Calculated properties

orthorhombic CsAlO(TeO$_3$) (space group No. 62) | r2SCAN meta-GGA | enthalpy of formation: -2.10 eV/atom